DFT results

[AM05] Pb6ZnSnSe3Te5 in Amm2 (remark: doubtful: so small a gap may close between the k-points): calculated band gap = 0.03 eV
[HSE06@PBE] KI, film, in (001) orientation,, ~11 Å thick, outermost K replaced by Cs: calculated band gap = 4.68 eV